Crystal; Symmetry; Method; Result
trigonal Ni2AsSe3; #164; r2SCAN+rVV10; "N_3d(EF) of Ni in states/(eV·Ni atom) 0.43; N_4s(EF) of As in states/(eV·As atom) 0.031; N_4p(EF) of As in states/(eV·As atom) 0.74; N_4p(EF) of Se in states/(eV·Se atom) 0.38"
tetragonal YIr2In7; #139; DFT (r2SCAN); "plasma energy 4.95 eV; Fermi velocity vF (rms) 6.71 ×10⁵ m/s; ρ·λ 14.3 ×10⁻¹⁶ Ω m²; minimum unscreened plasma frequency 4.46 eV; maximum plasma energy ħω_p 5.17 eV; product of resistivity and electron mean free path along the most favourable axis 13.3 ×10⁻¹⁶ Ω m²"
orthorhombic CaCuAsO4; #74; DFT (r2SCAN); enthalpy of formation -1.81 eV per atom
rhombohedral MnHf3Se8; #166; r2SCAN with spin–orbit coupling; "magnetocrystalline anisotropy constant -0.12 MJ/m³; MCA energy -0.22 meV per magnetic atom; spin contribution to the magnetization 0.12 T"
RbGdMnS3; Cmcm; r2SCAN+rVV10; "b-axis hole mass mh,b 3.0 m_e; effective hole mass parallel to a 3.9 m_e; c-axis hole effective mass 4.8 m_e"
orthorhombic Rb3AsSe4; #62; r2SCAN+rVV10 shifted to the HSE06 gap; "zero-frequency electronic refractive index 2.13; ε∞ 4.55; real refractive index (589 nm) 2.33; zero-frequency electronic birefringence Δn(0) 0.076; double refraction for 589 nm light 0.164; lowest photon energy with direct absorption coefficient α_dir ≥ 1 μm⁻¹ 2.54 eV"
monoclinic La3Co2In3; #12; DFT (r2SCAN); N(EF) 0.51 per eV per atom
monoclinic Rb2Nb3O5Cl7; #15; DFT (r2SCAN); "b-axis hole mass mh,b 3.3 m_e; c-axis hole effective mass 3.8 m_e"
orthorhombic MgPd3Au4; #21; DFT (r2SCAN); enthalpy of formation -0.31 eV per atom
tetragonal CaLaCo4As4; #123; DFT (r2SCAN); "μ0M 0.26 T; Fermi-level spin polarization -13 %"
FeCrO4F; C2/c; r2SCAN+U; B0 44 GPa
tetragonal TiNb4Zn; #123; DFT (r2SCAN); "interband imaginary permittivity ε″ at 0.5 eV 73; interband imaginary permittivity ε″ at 0.75 eV 71; interband imaginary permittivity ε″ at 1 eV 56; interband imaginary permittivity ε″ at 1.25 eV 45; interband imaginary permittivity ε″ at 1.5 eV 31; interband imaginary permittivity ε″ at 2 eV 21"